Calculated properties

| Crystal | Space group | System | Functional | Result |
|---|---|---|---|---|
| NiSi | Pmmn | - | DFT-PBEsol | mean density of states in a window of roughly ±0.4 eV centred on EF 0.281 states/eV per atom |
| orthorhombic tantalum niobium tungsten sulfide TaNbW2S8 | Imm2 | neutral W monovacancy, 24-atom cell | DFT (r2SCAN) | mean density of states in a window of roughly ±0.4 eV centred on EF 0.466 states/eV per atom |
| orthorhombic Nb-Co-Cu compound NbCoCu | Imma | substitutional Mn impurity at the Nb site, 25% Mn | DFT (LDA) | mean density of states in a window of roughly ±0.4 eV centred on EF 1.163 states/eV per atom; spin polarization near the Fermi level -13.66 %; net spin magnetic moment per cell 4.173 μ_B; largest local spin magnetic moment μ_spin 2.833 μ_B |
| AuBe5-type ZrCu5 | - | neutral Zr monovacancy, 24-atom cell | DFT-PBE | mean density of states in a window of roughly ±0.4 eV centred on EF 0.458 states/eV per atom |
| hexagonal Mn-Sn-Bi compound Mn6SnBi | P-6m2 | neutral Mn monovacancy (10-fold site), 24-atom cell | DFT-PBE | mean density of states in a window of roughly ±0.4 eV centred on EF 0.971 states/eV per atom; spin polarization near the Fermi level 14.40 %; net spin magnetic moment per cell 31.94 μ_B; largest local spin magnetic moment μ_spin 2.707 μ_B |
| SnGe5Si2 | R3m | neutral Ge vacancy (site 2 of 5), 32-atom cell | DFT-PBE | mean density of states in a window of roughly ±0.4 eV centred on EF 0.186 states/eV per atom |
| hexagonal GeSiCSn | P63mc | neutral C monovacancy, 32-atom cell | MS2 | mean density of states in a window of roughly ±0.4 eV centred on EF 0.125 states/eV per atom |
| rhombohedral ordered Sn0.2Ge0.4Si0.4 | R3m | - | DFT-PBE | mean density of states in a window of roughly ±0.4 eV centred on EF 0.073 states/eV per atom |
| orthorhombic Co4HfZrSi2Ge2 | Amm2 | - | DFT-PBE | mean density of states in a window of roughly ±0.4 eV centred on EF 0.680 states/eV per atom; formation energy referenced to the Cmmm phases of Co4HfZrSi4 and Co4HfZrGe4 2.279 meV per atom |
| tetragonal Pd4S (tetrapalladium sulfide) | P-421c | substitutional O impurity at the S site, 1 in 8 | r2SCAN+SOC | mean density of states in a window of roughly ±0.4 eV centred on EF 0.590 states/eV per atom |
| Ru3IrO8 | Cmmm | Bi substituting for Ru (site 2 of 2), 1 in 6 | DFT-PBE | mean density of states in a window of roughly ±0.4 eV centred on EF 0.612 states/eV per atom |
| hexagonal GaSe (gallium monoselenide) | P63/mmc | - | DFT (r2SCAN) | mean density of states in a window of roughly ±0.4 eV centred on EF 0.278 states/eV per atom |
| orthorhombic InGaB6Sb8 | Amm2 | - | PBE+D3(BJ) | mean density of states in a window of roughly ±0.4 eV centred on EF 0.082 states/eV per atom |
| NbMoSi3C5 | Cm | - | rVV10 | mean density of states in a window of roughly ±0.4 eV centred on EF 0.502 states/eV per atom |
| hexagonal tantalum tungsten sulfide TaWS4 | P-6m2 | substitutional Nb impurity at the W site, 1 in 4 | optB88-vdW | mean density of states in a window of roughly ±0.4 eV centred on EF 0.447 states/eV per atom |
| trigonal InBP2 | P3m1 | neutral B on the P site (3-fold site), 36-atom cell | DFT-PBEsol | mean density of states in a window of roughly ±0.4 eV centred on EF 0.138 states/eV per atom |
| orthorhombic niobium titanium oxide NbTi3O8 | Cmmm | neutral H in an interstitial position, 24-atom cell | optB88-vdW | mean density of states in a window of roughly ±0.4 eV centred on EF 0.399 states/eV per atom |
| tetragonal lanthanum scandium titanium oxide La2ScTiO6 | I4/m | - | DFT-PBEsol | mean density of states in a window of roughly ±0.4 eV centred on EF 0.384 states/eV per atom; largest local spin magnetic moment μ_spin 0.000 μ_B |
| trigonal ordered W0.5Mo0.5Al5 | P312 | neutral W on the Al site (site 4 of 5), 36-atom cell | WC | mean density of states in a window of roughly ±0.4 eV centred on EF 0.288 states/eV per atom |
| tetragonal W-Ni-Cu-Al compound W2NiCuAl4 | P4/mmm | - | AM05 | mean density of states in a window of roughly ±0.4 eV centred on EF 0.762 states/eV per atom |
| orthorhombic barium strontium niobium oxide BaSrNb2O6 | Cmmm | neutral H in an interstitial position, 30-atom cell | DFT-PBEsol | mean density of states in a window of roughly ±0.4 eV centred on EF 0.228 states/eV per atom |
| NiCrO4 | - | sheet | DFT-PBE | mean density of states in a window of roughly ±0.4 eV centred on EF 0.389 states/eV per atom; spin polarization near the Fermi level 89.57 %; largest local spin magnetic moment μ_spin 2.050 μ_B |
| trigonal ordered PtS0.6Se1.4 | P3m1 | substitutional Br impurity at the Se site (site 5 of 7), 14.3% Br | r2SCAN+rVV10 | mean density of states in a window of roughly ±0.4 eV centred on EF 0.282 states/eV per atom |
| tetragonal ordered Ta0.5Nb0.5Ru3 | P4/mmm | - | DFT-PBEsol | mean density of states in a window of roughly ±0.4 eV centred on EF 1.105 states/eV per atom |
| cubic Zr-Hg compound ZrHg3 | Pm-3m | substitutional Sn impurity at the Zr site, 1 in 8 | DFT-PBEsol | mean density of states in a window of roughly ±0.4 eV centred on EF 0.643 states/eV per atom |
| (11-20) NiAs-type chromium monoantimonide surface | - | 6.0 Å film | revPBE | mean density of states in a window of roughly ±0.4 eV centred on EF 0.619 states/eV per atom; spin polarization near the Fermi level 21.64 %; largest local spin magnetic moment μ_spin 3.823 μ_B |
| L10 AgPd | P4/mmm | - | DFT (LDA) | mean density of states in a window of roughly ±0.4 eV centred on EF 0.544 states/eV per atom; mixing enthalpy (reference states: Ag and Pd, both in space group Fm-3m) -35.47 meV per atom |
| Al4Hf2C5 | R-3m | In substituting for Al (site 1 of 2), 8.33% In | BLYP | mean density of states in a window of roughly ±0.4 eV centred on EF 0.141 states/eV per atom |
| pyrite-type PtBi2 | Pa-3 | Zn substituting for Pt, 25% Zn | DFT (r2SCAN) | mean density of states in a window of roughly ±0.4 eV centred on EF 0.479 states/eV per atom |
| ScTe | P63/mmc | Zr substituting for Sc, 6.25% Zr | DFT-PBEsol | mean density of states in a window of roughly ±0.4 eV centred on EF 0.611 states/eV per atom |
| hexagonal molybdenum vanadium sulfide MoVS4 | P-6m2 | substitutional Fe impurity at the vanadium site, 1 in 4 | DFT (LDA) | mean density of states in a window of roughly ±0.4 eV centred on EF 0.161 states/eV per atom; net spin magnetic moment per cell 0.004 μ_B; largest local spin magnetic moment μ_spin 0.001 μ_B |
| rhombohedral hafnium niobium carbide HfNb3C4 | R-3m | - | DFT-PBEsol | mean density of states in a window of roughly ±0.4 eV centred on EF 0.320 states/eV per atom |